Computed values

Q: What does PBEsol ΔSCF on r²SCAN+rVV10 geometries give for a Cl atom (in Cl2Hf; bonded to Hf) of the adsorbed product of the step O-H* + O-HfCl3* → (O)2HfCl2* + HCl (earlier: HfCl4 binds at O-H and loses Cl as HCl) on hydroxylated monoclinic HfO2(-111), with 2.3 terminal OH and 2.3 bridging OH per nm² (coverage 0.76 per nm²) (remark: its lab check passed, but had no case like this; the product may have lower forms)?
A: The Cl 2p3/2 XPS binding energy referred to the vacuum level of the surface before adsorption and calibrated to a single measured peak is 204.22 eV.

Task: estimate the RPBE ΔSCF on r²SCAN+rVV10 geometries result for a Cl atom (bonded to Si, and to Ti of the surface; one of 2 alike) of intact adsorbed SiHCl3 on bare C54-phase TiSi2(001) (surface coverage 0.64 nm⁻²) (remark: its lab check passed, but had no case like this; the thin slab distorts; the surface is metastable, as it has a lower form; at best metastable, as a reacted form is lower).
Answer: EB(Cl 2p3/2) (EF = 0, calibrated to one experimental line) 200.95 eV

Task: estimate the r²SCAN ΔSCF on r²SCAN+rVV10 geometries result for a Cl atom (in ClMoO2; bonded to Mo, and to Ti of the surface) of the adsorbed product of the step MoO2Cl2 → MoO2Cl* + Cl* on bare TiN (100) substrate (surface coverage 0.86 nm⁻²) (remark: its lab check passed, but had no case like this; the product may have lower forms).
Answer: EB(Cl 2p3/2) (EF = 0, calibrated to one experimental line) 199.52 eV

Q: What does PBEsol ΔSCF on r²SCAN+rVV10 geometries give for a surface Cl atom (bonded to Si; level with the surface's top heavy atom; one of 9 alike) of Si(111), with one Cl on each top Si atom?
A: The Cl 2p3/2 photoelectron peak position on a vacuum-referenced binding-energy scale calibrated with one experimental line is 204.39 eV.

Q: What does r²SCAN ΔSCF on r²SCAN+rVV10 geometries give for a Cl atom (in Cl4Mo; bonded to Mo, and to Rh of the surface; one of 2 alike) of the adsorbed product of the step MoCl5 → MoCl4* + Cl* on bare Rh(111) (coverage 1.01 per nm²) (remark: its lab check passed, but had no case like this; the product may have lower forms)?
A: The EB(Cl 2p3/2) (EF = 0, calibrated to one experimental line) is 198.39 eV.

Q: What does r²SCAN ΔSCF on r²SCAN+rVV10 geometries give for a Cl atom (in ClIn; bonded to In) of reacted InCl3 (split into ClIn (on Cu) and 2 × Cl (on Cu)) on Cu(111) (clean surface) (surface coverage 1.14 nm⁻²) (remark: its lab check passed, but had no case like this; other products may be lower; a charge-transfer final state, so the main line may lie higher)?
A: The EB(Cl 2p3/2) (EF = 0, calibrated to one experimental line) is 198.09 eV.

Q: What does PBEsol ΔSCF on r²SCAN+rVV10 geometries give for a Cl atom (in ClMoO2; bonded to Mo, and to Ga of the surface) of the adsorbed product of the step MoO2Cl2 → MoO2Cl* + Cl* on bare (010) β-Ga2O3 (surface coverage 0.73 nm⁻²) (remark: its lab check passed, but had no case like this; the surface is metastable, as it has a lower form; the product may have lower forms)?
A: The Cl 2p3/2 XPS binding energy referred to the vacuum level of the surface before adsorption and calibrated to a single measured peak is 205.10 eV.

Q: What does PBEsol ΔSCF on r²SCAN+rVV10 geometries give for a Cl atom (in CH3AlCl; bonded to Al, and to Mo of the surface) of reacted AlMe2Cl (split into CH3AlCl (on Mo and O) and CH3 (on Mo)) on Mo(110), with half a layer of O in threefold hollows (2×1) (coverage 0.89 per nm²) (remark: its lab check passed, but had no case like this; other products may be lower)?
A: The EB(Cl 2p3/2) (EF = 0, calibrated to one experimental line) is 199.31 eV.

Task: estimate the HSE06 ΔSCF on r²SCAN+rVV10 geometries result for a Cl atom (in Cl3MoO; bonded to Mo; Cl-Mo 2.25 Å) of reacted MoOCl4 (split into Cl3MoO (on O and Ti) and Cl (on Ti)) on pristine (101) facet of anatase TiO2 (surface coverage 0.86 nm⁻²) (remark: its lab check passed, but had no case like this; other products may be lower).
Answer: Cl 2p3/2 XPS binding energy referred to the vacuum level of the surface before adsorption and calibrated to a single measured peak 204.49 eV

Task: estimate the r²SCAN ΔSCF on r²SCAN+rVV10 geometries result for a Cl atom (bonded to Ta; Cl-Ta 2.26 Å) of intact adsorbed TaCl5 on α-quartz SiO2(0001) with a geminal silanol density of 9.7 nm⁻² (surface coverage 0.70 nm⁻²) (remark: its lab check passed, but had no case like this).
Answer: Cl 2p3/2 XPS binding energy referred to the vacuum level of the surface before adsorption and calibrated to a single measured peak 205.29 eV

Q: What does HSE06 ΔSCF on r²SCAN+rVV10 geometries give for a Cl atom (bonded to Ti; accepting an H bond from O; one of 4 alike) of intact adsorbed TiCl4 on hydroxyl-terminated α-Al2O3(0001) at a bridging OH coverage of 15.3 nm⁻² (surface coverage 0.73 nm⁻²) (remark: its lab check passed, but had no case like this)?
A: The Cl 2p3/2 XPS binding energy referred to the vacuum level of the surface before adsorption and calibrated to a single measured peak is 201.87 eV.

Task: estimate the HSE06 ΔSCF on r²SCAN+rVV10 geometries result for a Cl atom (bonded to Al) of intact adsorbed AlCl3 on bare AlN (10-10) substrate (surface coverage 1.08 nm⁻²) (remark: its lab check passed, but had no case like this; at best metastable, as a reacted form is lower).
Answer: Cl 2p3/2 XPS binding energy referred to the vacuum level of the surface before adsorption and calibrated to a single measured peak 204.60 eV